formula; symmetry; functional; heat of formation [eV/atom]
orthorhombic CaNi2O3(O2); Pmmn; r2SCAN; -1.39